Simulation summary

Calculations on monoclinic Al3InS4Se2 [No. 8] with PBEsol yield an arithmetic mean of the Voigt and Reuss shear moduli of 16.20 GPa, a Hill-averaged Young's modulus of 40.11 GPa, a largest normal-mode wavenumber at the simulation cell's Brillouin-zone center of 477.5 1/cm, a mixing enthalpy with respect to I41md In2S2Se and I41md Al2S2Se of -2.514 meV atom⁻¹, a Poisson's ratio (Hill) of 0.238 and a polycrystalline longitudinal sound velocity of 3.874 km s⁻¹. With SevenNet-0 (machine-learned potential), we obtain for cubic Ba4Pt [No. 221] an arithmetic mean of the Voigt and Reuss shear moduli of 4.32 GPa, a Hill-averaged Young's modulus of 12.02 GPa, a single-crystal elastic constant C11 of 23.72 GPa, a single-crystal elastic constant C12 of 15.89 GPa, a single-crystal elastic constant C44 of 4.61 GPa and a Poisson's ratio (Hill) of 0.392. With PBEsol, we obtain for hexagonal Ba2Ag2AsSb [No. 187] an arithmetic mean of the Voigt and Reuss shear moduli of 29.47 GPa, a Hill-averaged Young's modulus of 73.46 GPa, a single-crystal elastic constant C11 of 108.4 GPa, a single-crystal elastic constant C12 of 39.26 GPa, a single-crystal elastic constant C13 of 26.50 GPa and a single-crystal elastic constant C33 of 58.05 GPa. Calculations on tetragonal GdAgTe2 [No. 113] with MACE-MPA-0+D3(BJ) (machine-learned potential) yield an arithmetic mean of the Voigt and Reuss shear moduli of 23.71 GPa, a Hill-averaged Young's modulus of 60.02 GPa, a single-crystal elastic constant C11 of 65.07 GPa, a single-crystal elastic constant C12 of 29.62 GPa, a single-crystal elastic constant C13 of 33.18 GPa and a single-crystal elastic constant C33 of 62.31 GPa. With SevenNet-l3i5 (machine-learned potential), we obtain for tetragonal AgBTe2 [No. 122] an arithmetic mean of the Voigt and Reuss shear moduli of 15.48 GPa, a Hill-averaged Young's modulus of 41.22 GPa, a single-crystal elastic constant C11 of 58.79 GPa, a single-crystal elastic constant C12 of 34.33 GPa, a single-crystal elastic constant C13 of 33.37 GPa and a single-crystal elastic constant C33 of 48.72 GPa. With SevenNet-0 (machine-learned potential), we obtain for orthorhombic Ca2CdO3 [No. 71] an arithmetic mean of the Voigt and Reuss shear moduli of 58.20 GPa, a Hill-averaged Young's modulus of 148.5 GPa, a Poisson's ratio (Hill) of 0.276, a polycrystalline longitudinal sound velocity of 6.276 km s⁻¹, a transverse elastic wave velocity in the polycrystal of 3.493 km s⁻¹ and a Debye temperature ΘD from the average sound velocity of 481.0 K. With PBEsol, we obtain for orthorhombic KGaH2 [No. 63] an arithmetic mean of the Voigt and Reuss shear moduli of 12.42 GPa, a Hill-averaged Young's modulus of 31.08 GPa, a Poisson's ratio (Hill) of 0.251, a polycrystalline longitudinal sound velocity of 3.780 km s⁻¹, a transverse elastic wave velocity in the polycrystal of 2.179 km s⁻¹ and a Debye temperature ΘD from the average sound velocity of 277.0 K. With PBEsol, we obtain for rhombohedral MnHfCl6 [No. 148] an arithmetic mean of the Voigt and Reuss shear moduli of 19.09 GPa, a Hill-averaged Young's modulus of 44.58 GPa, a single-crystal elastic constant C11 of 40.71 GPa, a single-crystal elastic constant C12 of 2.64 GPa, a single-crystal elastic constant C13 of 16.27 GPa and a single-crystal elastic constant C33 of 60.78 GPa. With SevenNet-l3i5 (machine-learned potential), we obtain for V3Mo [P4/mmm] an arithmetic mean of the Voigt and Reuss shear moduli of 43.46 GPa, a Hill-averaged Young's modulus of 121.1 GPa, a single-crystal elastic constant C11 of 235.9 GPa, a single-crystal elastic constant C12 of 161.6 GPa, a single-crystal elastic constant C13 of 157.0 GPa and a single-crystal elastic constant C33 of 284.0 GPa. With SevenNet-0+D3(BJ) (machine-learned potential), we obtain for HgIn4As4S [R3m] an arithmetic mean of the Voigt and Reuss shear moduli of 16.63 GPa, a Hill-averaged Young's modulus of 44.98 GPa, a single-crystal elastic constant C11 of 75.97 GPa, a single-crystal elastic constant C12 of 39.89 GPa, a single-crystal elastic constant C13 of 37.19 GPa and a single-crystal elastic constant C33 of 75.56 GPa. Calculations on B1 sodium bromide with LDA yield an arithmetic mean of the Voigt and Reuss shear moduli of 14.24 GPa, a Hill-averaged Young's modulus of 36.22 GPa, a single-crystal elastic constant C11 of 57.37 GPa, a single-crystal elastic constant C12 of 11.05 GPa and a single-crystal elastic constant C44 of 10.17 GPa. In experiments on NaBr (Fm-3m), the shear modulus is 11.6 GPa, the Young's modulus is 29 GPa, the C11 is 39.7 GPa (NaCl type, single crystal, 298 K), the C12 is 9.7 GPa (rock-salt, single crystal, 293 K) and the C44 is 9.98 GPa (cubic, single crystal, 300 K). Calculations on Pt2Pd2Zn [Immm] with PET-OMat-S (machine-learned potential) yield an arithmetic mean of the Voigt and Reuss shear moduli of 48.39 GPa, a Hill-averaged Young's modulus of 133.2 GPa, a Poisson's ratio (Hill) of 0.377, a polycrystalline longitudinal sound velocity of 4.086 km s⁻¹, a transverse elastic wave velocity in the polycrystal of 1.817 km s⁻¹ and a Debye temperature ΘD from the average sound velocity of 246.7 K. Calculations on orthorhombic GaAlP2 [No. 25] with PET-OMAD-S (machine-learned potential) yield an arithmetic mean of the Voigt and Reuss shear moduli of 43.53 GPa, a Hill-averaged Young's modulus of 110.6 GPa, a Poisson's ratio (Hill) of 0.271, an empirically estimated Vickers hardness of 6.573 GPa, a polycrystalline longitudinal sound velocity of 6.533 km s⁻¹ and a transverse elastic wave velocity in the polycrystal of 3.662 km s⁻¹. Calculations on rhombohedral LiFeZr2O6 [No. 146] with PBEsol yield an arithmetic mean of the Voigt and Reuss shear moduli of 56.11 GPa, a Hill-averaged Young's modulus of 147.8 GPa, a single-crystal elastic constant C11 of 245.8 GPa, a single-crystal elastic constant C12 of 121.3 GPa, a single-crystal elastic constant C13 of 72.06 GPa and a single-crystal elastic constant C33 of 203.9 GPa. With PET-OMat-S (machine-learned potential), we obtain for cubic LiTiPtIn [No. 216] an arithmetic mean of the Voigt and Reuss shear moduli of 55.46 GPa, a Hill-averaged Young's modulus of 144.3 GPa, a single-crystal elastic constant C11 of 161.8 GPa, a single-crystal elastic constant C12 of 100.2 GPa, a single-crystal elastic constant C44 of 82.16 GPa and a Poisson's ratio (Hill) of 0.301. With PET-OMat-S (machine-learned potential), we obtain for tetragonal Na2Mg2SbAs [No. 99] (1 + 1 superlattice) an arithmetic mean of the Voigt and Reuss shear moduli of 17.29 GPa, a Hill-averaged Young's modulus of 43.43 GPa, a largest normal-mode wavenumber at the simulation cell's Brillouin-zone center of 283.7 1/cm, a Poisson's ratio (Hill) of 0.256, a polycrystalline longitudinal sound velocity of 4.096 km s⁻¹ and a transverse elastic wave velocity in the polycrystal of 2.347 km s⁻¹.